Computed values

hcp Co in P63/mmc, +2% uniaxial strain along [0001] by MACE-MPA-0 (machine-learned potential) -> energy relative to the unstrained cell 4.537 meV/atom, uniaxial stress, positive in tension 6.604 GPa
Y2InGa3N6 in P31m, no. 157, -3% biaxial strain in the (0001) plane by DFT-PBEsol -> energy relative to the unstrained cell 17.71 meV/atom, mean in-plane stress, positive in tension -6.918 GPa
rhombohedral BiAlO3, -2% biaxial strain in the (0001) plane by DFT-r2SCAN -> energy relative to the unstrained cell 12.77 meV/atom, mean in-plane stress, positive in tension -9.252 GPa
ε-Ag3Sn in Pmmn, no. 59, +2.4% biaxial strain in the (001) plane, other dimensions held by MACE-MPA-0 (machine-learned potential) -> energy relative to the unstrained cell 8.811 meV/atom, mean in-plane stress, positive in tension 2.864 GPa
ordered Cd0.5Hg0.5S in R3m, no. 160, -0.5% uniaxial strain along [11-20] by Stillinger-Weber (force field) -> energy relative to the unstrained cell 0.165 meV/atom, uniaxial stress, positive in tension -0.425 GPa
In2AlGaAsSb3 in Amm2, +5.4% shear strain between [001] and [010] by MACE-MPA-0 (machine-learned potential) -> energy relative to the unstrained cell 8.216 meV/atom, shear stress 1.542 GPa
ordered Ge0.75Si0.25 in R3m, no. 160, +3.6% shear strain between [0001] and [11-20] by revTPSS -> energy relative to the unstrained cell 4.189 meV/atom, shear stress 1.667 GPa
In6AlGaS8 in Amm2, no. 38, +1.2% biaxial strain in the (010) plane by DFT-PBE -> energy relative to the unstrained cell 1.141 meV/atom, mean in-plane stress, positive in tension 0.575 GPa
ordered Mg0.5Zn0.5O in R3m, no. 160, +1.2% biaxial strain in the (0001) plane by rigid-ion Morse (force field) -> energy relative to the unstrained cell 2.457 meV/atom, mean in-plane stress, positive in tension 2.731 GPa
ZrSn2GeSi2N8 in Pm, no. 6, -1.5% uniaxial strain along [001] by MACE-MPA-0 (machine-learned potential) -> energy relative to the unstrained cell 1.208 meV/atom, uniaxial stress, positive in tension -1.756 GPa
GaSe, free-standing 2D crystal, +2% biaxial strain in its plane by MACE-MPA-0 (machine-learned potential) -> energy relative to the unstrained cell 6.757 meV/atom, mean in-plane stress, positive in tension 1.640 N/m
HfTiO4 in Pnc2, +1.2% biaxial strain in the (001) plane by MACE-MPA-0 (machine-learned potential) -> energy relative to the unstrained cell 3.382 meV/atom, mean in-plane stress, positive in tension 3.907 GPa
Ga2InAl2N5 in R3m, -1% biaxial strain in the (0001) plane by DFT (LDA) -> energy relative to the unstrained cell 3.638 meV/atom, mean in-plane stress, positive in tension -6.299 GPa
K4SnO4 in P-1, -1.5% biaxial strain in the (001) plane, other dimensions held by DFT-PBEsol -> energy relative to the unstrained cell 2.989 meV/atom, mean in-plane stress, positive in tension -1.426 GPa
MnNiB2P2 in Pm, no. 6, +2.4% biaxial strain in the (010) plane, other dimensions held by MACE-MPA-0 (machine-learned potential) -> energy relative to the unstrained cell 11.22 meV/atom, mean in-plane stress, positive in tension 6.495 GPa
ordered CsI0.5Br0.5 in Fm-3m, no. 225, -0.8% biaxial strain in the (001) plane by DFT-PBEsol -> energy relative to the unstrained cell 0.568 meV/atom, mean in-plane stress, positive in tension -0.247 GPa